Calculations on the band of the rock of CH3 bonded to C (the higher in wavenumber of 2 such; 3 modes per cell) at the reacting site after the step O-H* + Hf(MeCp)2Me(OMe) → O-Hf(MeCp)2(OMe)* + CH4 on α-Al2O3(0001) (hydroxylated, bridging OH: 15.3 nm⁻²) (cell area 1.4 nm²) with rev-vdW-DF2 (remark: not checked against measurements; the product may have lower forms) yield an infrared intensity (per cell, field normal to the surface) of 12 km/mol.
Calculations on a surface Co atom (bonded to 9 Co, and to 2 C of the adsorbate; 0.1 Å above the adsorbate-free surface's top heavy atom) beside intact adsorbed aniline on bare Co(0001) surface (coverage 1.19 × 10¹⁴ cm⁻²) with RPBE ΔSCF on r2SCAN+rVV10 geometries (remark: its lab check passed, but had no case like this; its calibration, in a metal, may not carry over; about the mean of a spin-split line) yield a core-level Co 2p3/2 binding energy (from the Fermi level, calibrated to one measured line) of 778.17 eV.
With DD-PBE0, we obtain for one added water molecule (whole or as two hydroxyls) in amorphous In-Ga oxide (In:Ga = 1:2) (mean over near-void sites) (remark: a learned potential made the glass; not checked against measurements, and a related check on crystals missed) an energy as two hydroxyls less that as the whole molecule of -0.79 eV.
With LC-ωPBE, we obtain for a Ga dangling bond (backed by three N) near the interface of Si3N4 on the polar faces of GaN (0.6 Å into the GaN from interface 1, the Ga face, (0001), of GaN against Si3N4, total charge 0, reaction: Ga• + H2 → Ga-H + H) (remark: one path at one site in one model; the released atom ends up bonded, not free; not checked against measurements) a forward barrier of 0.60 eV, a reverse barrier of 1.33 eV and a reaction energy (final less initial state) of -0.73 eV.
With r2SCAN+rVV10, we obtain for layered hexagonal (held flat) Al0.83Sc0.17N with La on 2.08% of the cation sites (stress-free, one quasi-random Al39Sc8LaN48 cell) (remark: the same calculation in HSE06 missed its lab check) a calculated band gap (counting any defect levels) of 2.55 eV.
Calculations on a surface O atom (bonded to H and Si, and to Ta of the adsorbate; 0.1 Å above the adsorbate-free surface's top heavy atom) beside intact adsorbed Ta(NMe2)5 on Si(100)-(2×1), with one OH and one H on each dimer, and every OH on the same side of the row (coverage 0.85 per nm²) with PBEsol ΔSCF on r2SCAN+rVV10 geometries (remark: its lab check passed, but had no case like this) yield a core-level O 1s binding energy (from the vacuum level of the adsorbate-free surface, calibrated to one measured line) of 536.50 eV.
With r2SCAN-D4/SMD//B3LYP-D4, we obtain for the aqueous cleavage of the Si-O bond of Si(OSi(OH)3)2F-OSi(OH)3 (a cluster model of SiO2) by water (3 additional explicit water molecules, pure water, associative mechanism) (remark: this method missed its lab check; in ωB97M-V/SMD it lies below a neighboring minimum, so is no barrier from that side) a Gibbs energy of the first transition state relative to the separated reactants (Si-O forms, 25 °C) of 38.2 kJ/mol.
Calculations on an isolated Mo adatom on a pseudomorphic Rh monolayer on Ir(111) with RPBE (remark: not checked against measurements; the added element's arrangement is assumed) yield a hopping diffusion barrier in the easiest direction of 0.472 eV.
With transition-state theory on PBE0-D3(BJ) on r2SCAN+rVV10 geometries, we obtain for one CO2 molecule in densified amorphous SiO2 network (remark: not checked against measurements; the glass is a bond-switching model; uncertain by an order of magnitude or more; a real film may be far more permeable; in some cells a lower path may be missing) a log10 of the permeability in mol/(m s Pa) (dilute gas, 25 °C, median over 5 cells) of -54.5, a log10 of the permeability in mol/(m s Pa) (dilute gas, 200 °C, median over 5 cells) of -40.3, a log10 of the permeability in mol/(m s Pa) (dilute gas, 400 °C, median over 5 cells) of -33.1 and a log10 of the permeability in mol/(m s Pa) (dilute gas, 900 °C, median over 5 cells) of -25.7.
With rev-vdW-DF2, we obtain for CH2CHC(O)CHCC adsorbed on Rh(211) a net Bader charge on the adsorbate of -0.95 e, a work function change on adsorption (one adsorbate per 1.07 nm²) of -0.49 eV and a highest harmonic wavenumber of the adsorbate of 3085 cm-1.
Calculations on zirconium-on-aluminum-site plus aluminum monovacancy pair in tetragonal Al3Zr (space group I4/mmm, No. 139) (Strukturbericht D0_23) with PBEsol + transition-state theory with r2SCAN vibrations (remark: the same calculation in r2SCAN missed its lab check on diffusion in compounds; may not be converged with the cell's size) yield a log10 of the defect's own diffusion coefficient in cm²/s at 300 °C (along c) of -20.9.
Calculations on F-doped, Ti-deficient anatase TiO2 (4 F_O + 1 V_Ti in 8 f.u.) (stress-free P2 cell, most stable atomic arrangement found, axes from the ideal anatase lattice (a ≤ b), evaluated for a single domain at 0 K with strain clamped) with LDA (remark: the same calculation in r2SCAN+rVV10 missed its lab check) yield a permittivity between fields of ±1 MV/cm (along b) of 46.8, a polarization induced by 1 MV/cm (along b, in the stiffer sense) of 3.99 μC/cm², an energy density stored at 1 MV/cm (along b, in the stiffer sense) of 1.97 J/cm³, a polarization induced by 1 MV/cm (along b, in the softer sense) of 4.12 μC/cm² and an energy density stored at 1 MV/cm (along b, in the softer sense) of 2.05 J/cm³.